First-principles data

rock-salt cesium fluoride, biaxial ε∥ = +2.25%, (001) plane by r²SCAN => mass per unit volume 4.484 g/cm³, average nearest-neighbor distance ⟨dNN⟩ 2.975 Å, shortest F–X distance (X in the first shell) 2.975 Å, longest F–neighbour distance in the first coordination sphere 3.075 Å, ε⊥ (normal to the (001) plane) -1.063 % [experiment: unstrained CsF (NaCl structure, Fm-3m): density = 4.638 g/cm³ (298 K, X-ray density, X-ray diffraction)]
tetragonal LiZrMg2 (No. 123) by GGA-PBEsol => mass per unit volume 2.924 g/cm³, average nearest-neighbor distance ⟨dNN⟩ 3.045 Å, lattice parameter along the a axis 3.077 Å, unit-cell parameter c 8.804 Å, average distance from the Li site to its 12 nearest neighbors 3.049 Å
rhombohedral Sc2Pb2STe4 (No. 160) by r²SCAN+rVV10 => mass per unit volume 6.246 g/cm³, average nearest-neighbor distance ⟨dNN⟩ 2.872 Å, lattice parameter along the a axis 4.176 Å, unit-cell parameter c 55.29 Å, average distance from the Sc site to its 6 nearest neighbors 2.951 Å
SrCo3O4 (P4/mmm) by GGA-PBEsol => mass per unit volume 5.380 g/cm³, average nearest-neighbor distance ⟨dNN⟩ 1.953 Å, lattice parameter along the a axis 5.327 Å, unit-cell parameter c 3.572 Å, average distance between Co and its 4 nearest neighbours 1.871 Å